First-principles data

r²SCAN on r²SCAN+rVV10 geometries run on Ru(0001)-(2×2) with 0.25 ML of O in hcp sites, surface O atom (bonded to 3 Ru, and to Al of the adsorbate; 0.1 Å above the adsorbate-free surface's top heavy atom) beside intact adsorbed AlMe2(OiPr), coverage 0.99 per nm² finished: Q_Bader of O (ground state) = -1.17 e, final-state Bader charge of O, including the core-hole charge = -0.81 e
r²SCAN on r²SCAN+rVV10 geometries run on amorphous Al2O3 with a surface OH density of 7.2 nm⁻², O atom (bonded to O and Al of the surface) of reacted atomic O (turned into HO2 (with OH from the slab, on Al)), coverage 0.90 per nm² (remark: one small patch, and a learned potential made the glass; the surface is metastable, as it has a lower form; other products may be lower; less sure, as electrons probably drifted into a level that the hole pulls down) finished: final-state Bader charge of O, including the core-hole charge = -0.35 e, ΔN_Bader of the adsorbate (core-hole state minus ground state, overestimates charge transfer) = 0.59
DFT (r2SCAN) run on bixbyite In2O3, defect pair of substitutional W on the In site and an In monovacancy, charge 0, on the In site with 6 O at 2.18 Å and the In site with 6 O at 2.13 to 2.23 Å, atom: O with 1 W at 1.81 Å and 2 In at 2.25 to 2.48 Å, 1.8 Å from the defect finished: QTAIM atomic charge of O in the ground state = -1.08 e, defect-induced change in the Bader charge on oxygen = 0.21 e
DFT (r2SCAN) run on ordered Hf0.5Zr0.5O2 in Pc, substitutional Al on the Hf site, polar orthorhombic phase, Hf and Zr in alternate (001) planes, charge -1, atom: O with 1 Hf at 2.01 Å and 2 Zr at 2.02 to 2.13 Å, 2.8 Å from the defect finished: QTAIM atomic charge of O in the ground state = -1.28 e, defect-induced change in the Bader charge on oxygen = 0.06 e
r²SCAN on r²SCAN+rVV10 geometries run on clean Co(0001) surface, O atom (bonded to C, and to Co of the surface; one of 3 alike) of intact adsorbed Mo(CO)6, coverage 1.19 per nm² (remark: at best metastable, as a reacted form is lower) finished: Q_Bader of O (ground state) = -1.13 e, final-state Bader charge of O, including the core-hole charge = -0.77 e, ΔN_Bader of the adsorbate (core-hole state minus ground state, overestimates charge transfer) = 0.91, initial-state O 1s CLS range over like atoms (max − min) = 0.34 eV
r²SCAN on r²SCAN+rVV10 geometries run on silanol-terminated SiO2 (α-cristobalite, (101) face) with 4.9 single ≡Si–OH sites per nm², surface O atom (bonded to Si, and to In of the adsorbate; 0.1 Å above the adsorbate-free surface's top heavy atom; one of 2 alike) beside reacted In(NMe2)3 (turned into C6H20InN3 (with H2 from the slab, on O)), coverage 0.61 per nm² (remark: other products may be lower) finished: Q_Bader of O (ground state) = -1.50 e, final-state Bader charge of O, including the core-hole charge = -0.85 e, initial-state O 1s CLS range over like atoms (max − min) = 0.21 eV
r²SCAN on r²SCAN+rVV10 geometries run on amorphous HfO2 with 6.7 OH per nm², surface O atom (bonded to 2 H and Hf; donating 2 H bonds to O; 1.2 Å below the adsorbate-free surface's top heavy atom) beside reacted CF3COOH (split into C2F3O2 (on Hf) and H (on O)), coverage 0.84 per nm² (remark: one small patch, and a learned potential made the glass; other products may be lower) finished: Q_Bader of O (ground state) = -1.35 e, final-state Bader charge of O, including the core-hole charge = -0.98 e
r²SCAN on r²SCAN+rVV10 geometries run on AlN(10-10) (clean surface), O atom (bonded to H and O, and to Al of the surface) of intact adsorbed H2O2, coverage 1.08 per nm² (remark: at best metastable, as a reacted form is lower) finished: Q_Bader of O (ground state) = -0.89 e
DFT (r2SCAN) run on sandwich of non-crystalline HfO2 between TiN(001) slabs (oxygen content raised by 5.2 atoms per nm²), O atom (bonded to 1 Ti at 1.83 Å and 2 Hf at 2.07 to 2.10 Å; 2.8 Å from the defect's centre; 1.8 Å into the amorphous HfO2 from the electrode's outer plane) at interstitial O (1.8 Å into the amorphous HfO2 from the electrode's outer plane) in a stack (remark: one small model of the interface; the stack has a lower, rebuilt form; includes a wider rearrangement of the stack; atoms move off their sites) finished: topological (Bader) charge of O in the ground state = -1.24 e, electron accumulation on the atom upon its core ionization, counted over bands within approx. 1 eV of the Fermi level = -0.01
r²SCAN on r²SCAN+rVV10 geometries run on bare Cu(111), O atom (bonded to C, and to Cu of the surface) of intact adsorbed benzaldehyde, coverage 1.14 per nm² finished: Q_Bader of O (ground state) = -1.18 e, final-state Bader charge of O, including the core-hole charge = -0.76 e, ΔN_Bader of the adsorbate (core-hole state minus ground state, overestimates charge transfer) = 0.84
DFT (r2SCAN) run on monoclinic HfO2(001) between Ti3AlC(001) electrodes, O atom (bonded to 4 Hf at 2.06 to 2.33 Å; 3.9 Å into the monoclinic HfO2(001) from the electrode's outer plane) in a stack (remark: one small model of the interface; the stack's own moments are left out) finished: topological (Bader) charge of O in the ground state = -1.39 e, electron accumulation on the atom upon its core ionization, counted over bands within approx. 1 eV of the Fermi level = 0.00
DFT (r2SCAN) run on sinoite (Si2N2O), O monovacancy, charge +2, atom: O with 2 Si at 1.62 Å, 3.3 Å from the defect (remark: the vacancy's electrons may be shared out unevenly) finished: QTAIM atomic charge of O in the ground state = -1.63 e, defect-induced change in the Bader charge on oxygen = 0.01 e